DFT results

compound  case  functional  remark  result
amorphous InGaZnO4 (cooled at 3 K/ps)  O atom (bonded to 2 In, 1 Ga and 1 Zn at 1.88 to 2.21 Å), defect-free, quenched sample 8  LAK on r2SCAN geometries  such values missed their lab check; a learned potential made the glass; the sign means little, as η is near 1  quadrupole coupling C_Q of ¹⁷O 1.70 MHz
α-cristobalite SiO2(101) with 4.9 NH2 per nm²  band of the antisymmetric C-H stretch of CH3 bonded to Si (6 modes per cell) at the reacting site after the step N-H* + SiMe3(NMe2) → N-SiMe3* + HNMe2, 1.6 nm² cell  rev-vdW-DF2  not checked against measurements; one of several forms of this termination; the product may have lower forms  infrared intensity (per cell, field normal to the surface) 21 km/mol